DFT results

Calculations on the Σ3 (552)/(112)[1-10] asymmetric tilt grain boundary in CsCl-type IrAl with PBEsol + Landauer transport (remark: the same calculation in r2SCAN missed its lab check on pure metals' clean boundaries; may not be converged) yield a specific resistance of 6.05 fΩ m², a mean electron reflection probability of 66.4 % and a Landauer conductance per area of 0.1097 ×10¹⁵ S/m².